Calculated properties

lanthanum magnesium platinum oxide (La2MgPtO6) (P21/c), holes | HSE06 with spin–orbit coupling | highest power factor over relaxation time (300 K): 5.2 ×10¹⁰ W/(m K² s) | highest power factor over relaxation time (600 K): 9.2 ×10¹⁰ W/(m K² s) | highest power factor over relaxation time (900 K): 10 ×10¹⁰ W/(m K² s)
magnesium mercury telluride (Mg2HgTe3) (Cc), holes | HSE06 with spin–orbit coupling | highest power factor over relaxation time (300 K): 7.2 ×10¹⁰ W/(m K² s) | highest power factor over relaxation time (600 K): 20 ×10¹⁰ W/(m K² s) | highest power factor over relaxation time (900 K): 32 ×10¹⁰ W/(m K² s)
CsSbClF3 (I-42m), electrons | HSE06 with spin–orbit coupling | highest power factor over relaxation time (300 K): 13 ×10¹⁰ W/(m K² s) | highest power factor over relaxation time (600 K): 22 ×10¹⁰ W/(m K² s) | highest power factor over relaxation time (900 K): 29 ×10¹⁰ W/(m K² s)
YInSeS (P-6m2), electrons | r2SCAN with spin–orbit coupling (remark: The undoped crystal's own electrons and holes change the coefficient by 10 μV/K or more up to 10¹⁸ per cm³ at 900 K, and the second set's often at heavier doping and lower temperature too. Those values hang on the gap, and on giving electrons and holes the same relaxation time. r2SCAN usually makes a gap too narrow. HSE06 gives these bands a gap of 1.16 eV) | highest power factor over relaxation time (with a coefficient of at least 100 microvolt per K, 300 K): 10 ×10¹⁰ W/(m K² s)
Cd2As3I (C2/c), holes | HSE06 with spin–orbit coupling | highest power factor over relaxation time (300 K): 14 ×10¹⁰ W/(m K² s) | highest power factor over relaxation time (600 K): 32 ×10¹⁰ W/(m K² s) | highest power factor over relaxation time (900 K): 42 ×10¹⁰ W/(m K² s)
MgIn2Se2S2 (R-3m), electrons | HSE06 with spin–orbit coupling | highest power factor over relaxation time (300 K): 1.7 ×10¹⁰ W/(m K² s) | highest power factor over relaxation time (600 K): 4.6 ×10¹⁰ W/(m K² s) | highest power factor over relaxation time (900 K): 8.2 ×10¹⁰ W/(m K² s)
rocksalt germanium(II) telluride, electrons | r2SCAN with spin–orbit coupling (remark: The undoped crystal's own electrons and holes change the coefficient by 10 μV/K or more up to 10¹⁹ per cm³ at 300 K, up to 10²⁰ at 600 K and up to 10²⁰ at 900 K, and the second set's often at heavier doping and lower temperature too. Those values, of which some even have their sign reversed, hang on the gap, and on giving electrons and holes the same relaxation time. r2SCAN can close a real gap. HSE06 gives these bands a gap of 0.29 eV) | highest power factor over relaxation time (with a coefficient of at least 100 microvolt per K, 300 K): 41 ×10¹⁰ W/(m K² s)
cesium terbium sulfide (CsTbS2) (P63/mmc), holes | HSE06 | highest power factor over relaxation time (300 K): 13 ×10¹⁰ W/(m K² s) | highest power factor over relaxation time (600 K): 27 ×10¹⁰ W/(m K² s) | highest power factor over relaxation time (900 K): 44 ×10¹⁰ W/(m K² s)
copper scandium hafnium sulfide (CuScHfS4) (Imma), electrons | HSE06 with spin–orbit coupling | highest power factor over relaxation time (with a coefficient of at least 100 microvolt per K, 300 K): 2.1 ×10¹⁰ W/(m K² s) | highest power factor over relaxation time (with a coefficient of at least 100 microvolt per K, 600 K): 5.9 ×10¹⁰ W/(m K² s) | highest power factor over relaxation time (with a coefficient of at least 100 microvolt per K, 900 K): 26 ×10¹⁰ W/(m K² s)
barium palladium oxide (Ba2PdO3) (Immm), electrons | HSE06 with spin–orbit coupling | highest power factor over relaxation time (with a coefficient of at least 100 microvolt per K, 300 K): 15 ×10¹⁰ W/(m K² s)
BaPtTeO6 (P312), electrons | r2SCAN with spin–orbit coupling | highest power factor over relaxation time (300 K): 11 ×10¹⁰ W/(m K² s) | highest power factor over relaxation time (600 K): 24 ×10¹⁰ W/(m K² s) | highest power factor over relaxation time (900 K): 30 ×10¹⁰ W/(m K² s)
paraelectric tin hexathiohypodiphosphate, holes | HSE06 with spin–orbit coupling | highest power factor over relaxation time (300 K): 14 ×10¹⁰ W/(m K² s) | highest power factor over relaxation time (600 K): 28 ×10¹⁰ W/(m K² s) | highest power factor over relaxation time (900 K): 34 ×10¹⁰ W/(m K² s)